Computed values

According to r2SCAN+rVV10, cubic ordered Mg0.75Zn0.25S (space group No. 215) has a density of 2.55 g/cm3, an energy above the lowest-energy combination of other phases of 54 meV/atom and a cohesive energy of 3.89 eV per atom.
At the r2SCAN level, hexagonal Mg3FeAl9Si5 (space group No. 189) shows a density of 2.89 g/cm3, an energy above the lowest-energy combination of other phases of 32 meV/atom, a cohesive energy of 3.71 eV per atom and a Fermi-level density of states of 0.21 per eV per atom.
Experimentally, ZnAl2S4 (wurtzite, P63mc) has a density of 2.65 g/cm³ (direct experimental density, not x-ray). According to r2SCAN, tetragonal ZnAl2S4 (space group No. 82) has a density of 2.82 g/cm3, an energy above the lowest-energy combination of other phases of -23 meV/atom and a cohesive energy of 4.12 eV per atom.
At the r2SCAN level, Cu2Al2SeS3 (space group C2) shows a density of 3.88 g/cm3, an energy above the lowest-energy combination of other phases of 5 meV/atom and a cohesive energy of 4.21 eV per atom.